Simulation summary

Compound & Case & Functional & Remark & Result \\
\hline
B1 MgO & Re_{Mg} defect, ground-state structure at each charge state q & r²SCAN & the supercell may bias an open shell's anisotropy; not checked against measurements & slope of the formation energy with tensile biaxial strain in the (001) plane (charge +2, Fermi level at the valence band top) -92 meV/%; slope of the formation energy with tensile strain under uniaxial stress along [110] (charge +2, Fermi level at the valence band top) -44 meV/% \\
ZnF₂ (110) & ligand transfer F* + HCOOH → HCOO* + HF, which hands HCOO to a top Zn atom (originally bonded to 5 F), surface area of 1.65 nm² per cell & rev-vdW-DF2//r2SCAN+rVV10 & r2SCAN+rVV10 missed its lab check on barriers; the product has a lower form & overall barrier (largest rise from any state to a later one, desorption included) 1.10 eV \\